Computed values

At the PBEsol level, a neutral missing Cr atom in CeCr4Mn3O12 (Im-3, no. 204) (40 atoms per supercell) (remark: not the ground state) shows a largest spin moment on one atom of 3.151 μB.
At the TASK level, the (11-20) facet of TlCrVI6 (P312, no. 149) (slab thickness = 14.2 Å) shows a largest spin moment on one atom of 3.864 μB.
At the HSE06 level, Rh incorporated on the Fe sublattice in K3NaFe2O8 (P-3m1, no. 164) (sublattice concentration 1/6) shows a largest spin moment on one atom of 1.496 μB.
At the r2SCAN level, FeInGaSe4 (I-4, no. 82) shows a largest spin moment on one atom of 3.364 μB.
According to TASK, RbKMnF6 (F-43m, no. 216) has a largest spin moment on one atom of 2.962 μB.
According to HSE12s, the (11-20) surface of CsSmS2 (R-3m) (4.2 Å film) has a largest spin moment on one atom of 4.947 μB.
At the MVS level, a neutral missing Ba atom in Ba4P2S (I41/amd, no. 141) (28 atoms per supercell) (remark: doubtful: differences from other cells or methods may come from unequal k-meshes, smearings or other settings) shows a largest spin moment on one atom of 0.297 μB.
At the LDA level, a nanosheet of VSnPtSe6 (Cm, no. 8) (1 ML) shows a largest spin moment on one atom of 1.085 μB.
At the PBEsol level, the (100) surface of K2CuVS4 (Fddd) (6.7 Å film) shows a largest spin moment on one atom of 1.775 μB.
At the r2SCAN level, the (100) facet of InMnF3 (C2/m, no. 12) (slab thickness = 10.8 Å) (remark: not the ground state) shows a largest spin moment on one atom of 4.365 μB.
At the r2SCAN level, the (001) facet of orthorhombic YNiO3 (slab thickness = 7.7 Å) shows a largest spin moment on one atom of 1.024 μB.
According to LDA, Li2AgMnCl6 (P1, no. 1) has a largest spin moment on one atom of 3.671 μB.
At the rVV10 level, a neutral Bi antisite on the Se site (next to 6 Ba) in Ba2Bi2Se5 (P-3m1, no. 164) (36 atoms per supercell) (remark: doubtful: differences from other cells or methods may come from unequal k-meshes, smearings or other settings) shows a largest spin moment on one atom of 0.436 μB.
According to EV93, BaMnP2O7 (P-1, no. 2) has a largest spin moment on one atom of 4.543 μB.
At the mBEEF level, P incorporated on the Te sublattice (next to 6 Ca) in SrCa2Te3 (P-3m1, no. 164) (16.7% P doping) (remark: doubtful: differences from other cells or methods may come from unequal k-meshes, smearings or other settings) shows a largest spin moment on one atom of 0.327 μB.
At the PBEsol+U level, the (010) facet of monoclinic La2MnNiO6 (slab thickness = 10.8 Å) shows a largest spin moment on one atom of 2.938 μB.
At the MS-B86bl level, BaHo2PdO5 (P4/mbm) shows a largest spin moment on one atom of 3.896 μB.
According to WC, the (100) facet of HoAgTe2 (P-421m, no. 113) (slab thickness = 3.5 Å) has a largest spin moment on one atom of 4.046 μB.
At the rMS-RPBEl level, Al2MnWO8 (Cmmm, no. 65) shows a largest spin moment on one atom of 2.717 μB.
According to r²SCAN+D3(BJ), Te substituting for I (site 3 of 3) in Ti2BrI5 (Amm2) (1 in 20) has a largest spin moment on one atom of 0.924 μB.
According to r²SCAN+rVV10, Zr2MoO6 (C2/m) has a largest spin moment on one atom of 1.772 μB.
At the BEEF-vdW level, Pd incorporated on the Sb sublattice (site 2 of 3) in SbTe (P-3m1, no. 164) (sublattice concentration 1/24) shows a largest spin moment on one atom of 0.279 μB.
At the r2SCAN level, Sr3Gd4O9 (R3, no. 146) shows a largest spin moment on one atom of 6.910 μB.
At the HISS level, the (11-20) facet of BaCo2F6 (P-31m, no. 162) (slab thickness = 8.0 Å) shows a largest spin moment on one atom of 2.745 μB.